Simulation summary

cleavage of the Zn–O bond of the Zn(OH)(H2O)2–OZn(OH)(H2O)2 cluster by HF in aqueous solution (model of In, Ga, Zn or Sn oxide, e.g. IGZO or ITO), 3 additional explicit water molecules, 1 M etchant, alternative to the lowest pathway found, incoming group binds to the metal first / ωB97M-V/SMD//B3LYP-D4 (remark: this method missed its lab check; the metal has fewer neighbors than in many solids, so may react far more easily than its film; the metal may hold too few waters; ωB97M-V's barriers on metals are below measured ones; forms with a further bridge, which can be much lower, were left out) / maximum Gibbs energy rise from the reactants or any minimum to a later transition state at 25 °C 39.6 kJ mol⁻¹
the aqueous cleavage of the Si-O bond of SiF3-OSiH3 (a cluster model of SiO2) by two HF, 3 further explicit waters, etchant at 1 mol/L, its parts already together, associative path / LC-ωPBE-D3(BJ)/SMD//B3LYP-D4 (remark: this method missed its lab check) / maximum Gibbs energy rise from the reactants or any minimum to a later transition state at 25 °C 31.7 kJ mol⁻¹ / log10(k_Eyring/s⁻¹) per bond at 25 °C with 1 mol/L pre-associated etchant 7.2
aqueous cleavage of the Si-O bond of Si(CH2Cl)(OH)2-OSiH3 (a cluster model of a low-k film or a silane's monolayer) by H3PO4, 3 additional explicit H₂O, etchant at 1 mol L⁻¹, associative reaction path / PBE0-D3(BJ)/SMD//B3LYP-D4 (remark: this method missed its lab check) / maximum Gibbs energy rise from the reactants or any minimum to a later transition state at 25 °C 71.8 kJ mol⁻¹ / log10(k_Eyring/s⁻¹) per bond at 25 °C with 1 mol/L etchant 0.2
aqueous-phase Si–Cl bond breaking by F⁻ attack on a Si(SiH3)3–Cl cluster representing silicon after halogen etching, 1 further explicit water, etchant at 1 mol/L, associative path / r2SCAN-D4/SMD//B3LYP-D4 (remark: this method missed its lab check; rough, as its top isn't a saddle; with so few waters the separated reactants lie too high, so the etchant seems too reactive) / maximum Gibbs energy rise from the reactants or any minimum to a later transition state at 25 °C 39.3 kJ mol⁻¹ / log10(k_Eyring/s⁻¹) per bond at 25 °C with 1 mol/L etchant 5.9
HF-induced Si–Si bond breaking in water at a SiH(OH)-Si edge position of the H-passivated Si10 cage mimicking Si(100), 3 additional explicit H₂O, etchant at 1 mol L⁻¹, associative reaction path / r2SCAN-D4/SMD//B3LYP-D4 (remark: this method missed its lab check) / maximum Gibbs energy rise from the reactants or any minimum to a later transition state at 25 °C 69.0 kJ mol⁻¹ / log10(k_Eyring/s⁻¹) per bond at 25 °C with 1 mol/L etchant 0.7
the aqueous cleavage of the Si-N bond of Si(NHSiH3)(NH2)2-NH2 (a cluster model of silicon nitride) by F⁻, 3 further explicit waters, etchant at 1 mol/L, associative path / r2SCAN-D4/SMD//B3LYP-D4 (remark: this method missed its lab check; ωB97M-V's Si-N barriers are far below those from measured etch rates) / maximum Gibbs energy rise from the reactants or any minimum to a later transition state at 25 °C 63.0 kJ mol⁻¹ / log10(k_Eyring/s⁻¹) per bond at 25 °C with 1 mol/L etchant 1.8
aqueous cleavage of the Si-O bond of Si(CH2NH2)(OH)2-OSiH3 (a cluster model of a low-k film or a silane's monolayer) by HF with H3O⁺, 3 extra explicit H2O, [preassociated etchant] = 1 M, associative mechanism / ωB97M-V/C-PCM//B3LYP-D4 (remark: this method missed its lab check) / maximum Gibbs energy rise from the reactants or any minimum to a later transition state at 25 °C 26.2 kJ mol⁻¹ / log10(k_Eyring/s⁻¹) per bond at 25 °C with 1 mol/L pre-associated etchant 8.2
aqueous oxidation of the Si-Si bond of Si(SiH3)(CH3)(OH)-SiH3 (a cluster model of silicon with carbon) by peracetic acid, with 3 extra water molecules treated explicitly, 1 mol L⁻¹ etchant, oxidation via a multistep mechanism / r2SCAN-D4/SMD//B3LYP-D4 (remark: this method missed its lab check) / maximum Gibbs energy rise from the reactants or any minimum to a later transition state at 25 °C 92.5 kJ mol⁻¹ / log10(k_Eyring/s⁻¹) per bond at 25 °C with 1 mol/L etchant -3.4
Si–N bond cleavage in the silicon nitride cluster model Si(NH2)2F-NHSiH3 by two HF molecules in aqueous solution, 3 extra explicit H2O, [preassociated etchant] = 1 M, associative mechanism / LC-ωPBE-D3(BJ)/SMD//B3LYP-D4 (remark: this method missed its lab check; probably overstates the barrier, as another protonated group would leave first; ωB97M-V's Si-N barriers are far below those from measured etch rates) / maximum Gibbs energy rise from the reactants or any minimum to a later transition state at 25 °C 58.6 kJ mol⁻¹ / log10(k_Eyring/s⁻¹) per bond at 25 °C with 1 mol/L pre-associated etchant 2.5
the aqueous cleavage of the Si-Cl bond of SiH(SiH3)2-Cl (a cluster model of silicon after a halogen's etch) by HF2⁻, 3 further explicit waters, etchant at 1 mol/L, associative path / PBE0-D3(BJ)/SMD//B3LYP-D4 (remark: this method missed its lab check; rough, as its top isn't a saddle) / maximum Gibbs energy rise from the reactants or any minimum to a later transition state at 25 °C 40.8 kJ mol⁻¹ / log10(k_Eyring/s⁻¹) per bond at 25 °C with 1 mol/L etchant 5.7
Si-H bond breaking in Si(OH)2F-H (etchant: HF, solvent: water), 3 additional explicit H₂O, etchant at 1 mol L⁻¹, associative reaction path / PBE0-D3(BJ)/SMD//B3LYP-D4 (remark: this method missed its lab check) / maximum Gibbs energy rise from the reactants or any minimum to a later transition state at 25 °C 65.3 kJ mol⁻¹ / log10(k_Eyring/s⁻¹) per bond at 25 °C with 1 mol/L etchant 1.4
F⁻ attack on SiHF2-H in water with cleavage of the Si–H bond, 3 additional explicit H₂O, etchant at 1 mol L⁻¹, associative reaction path / DLPNO-CCSD(T)/CBS//B3LYP-D4 plus ωB97M-V/SMD solvation (remark: this method missed its lab check) / maximum Gibbs energy rise from the reactants or any minimum to a later transition state at 25 °C 106.8 kJ mol⁻¹ / log10(k_Eyring/s⁻¹) per bond at 25 °C with 1 mol/L etchant -5.9
Si–C bond cleavage by HF in the low-k organosilicate cluster model Si(OH)2F-CH3 in aqueous solution, 3 additional explicit water molecules, 1 M etchant, associative pathway, not the lowest path found / ωB97M-V/SMD//B3LYP-D4 (remark: this method missed its lab check) / maximum Gibbs energy rise from the reactants or any minimum to a later transition state at 25 °C 151.9 kJ mol⁻¹
the aqueous cleavage of the V-O bond of VO(OH)2-OVO(OH)2 (a cluster model of V2O5) by HCl, 3 further explicit waters, etchant at 1 mol/L, its parts already together, an alternative to the lowest path found, a path on which the metal first binds the new group / ωB97M-V/SMD//B3LYP-D4 (remark: this method missed its lab check; the metal has fewer neighbors than in many solids, so may react far more easily than its film; the metal may hold too few waters; ωB97M-V's barriers on metals are below measured ones; forms with a further bridge, which can be much lower, were left out) / maximum Gibbs energy rise from the reactants or any minimum to a later transition state at 25 °C 62.6 kJ mol⁻¹
Si–N bond cleavage in the silicon nitride cluster model Si(NH2)3-NHSiH3 by two HF molecules in aqueous solution, 1 M pre-complexed etchant, +3 explicit H2O, associative route, alternative to the lowest route found / LC-ωPBE-D3(BJ)/SMD//B3LYP-D4 (remark: this method missed its lab check; ωB97M-V's Si-N barriers are far below those from measured etch rates) / maximum Gibbs energy rise from the reactants or any minimum to a later transition state at 25 °C 50.5 kJ mol⁻¹
the aqueous cleavage of the Si-N bond of Si(OH)3-NHSiF3 (a cluster model of silicon nitride) by HF with H3O⁺, 3 further explicit waters, etchant at 1 mol/L, its parts already together, an alternative to the lowest path found, associative path / LC-ωPBE-D3(BJ)/SMD//B3LYP-D4 (remark: this method missed its lab check; ωB97M-V's Si-N barriers are far below those from measured etch rates) / maximum Gibbs energy rise from the reactants or any minimum to a later transition state at 25 °C 62.9 kJ mol⁻¹